Computed values

BiAsO3 (Pna21, No. 33) by r²SCAN -> magnetic moment 0.0 μB/atom
MoNb7Ti7RhLa8O48 (P1, No. 1) by r2SCANh -> magnetic moment 0.0 μB/atom
Pd5Co2Fe5 (P4/mmm, No. 123) by r²SCAN -> magnetic moment 1.7 μB/atom
Nb5Si3B (P63/mcm, No. 193) by r²SCAN -> magnetic moment 0.0 μB/atom
silicon carbide (P-3m1, No. 164) by r2SCAN+rVV10 -> magnetic moment 0.0 μB/atom
alpha-tungsten monoboride by revTPSS -> magnetic moment 0.0 μB/atom
Li2VF6 (P2/m) by r²SCAN (remark: the magnetic order is undecided) -> magnetic moment 0.1 μB/atom
InSi2N3 (Cmc21) by r²SCAN -> magnetic moment 0.0 μB/atom
Al2Lu4C5 (P2/m, No. 10) by r²SCAN -> magnetic moment 0.0 μB/atom
La3Al4 (Cmcm) by r²SCAN -> magnetic moment 0.0 μB/atom
Cu2HgTeI2 (P31) by r2SCAN+rVV10 -> magnetic moment 0.0 μB/atom
Sn2HfF8 (C2/m, No. 12) by r2SCAN+rVV10 -> magnetic moment 0.0 μB/atom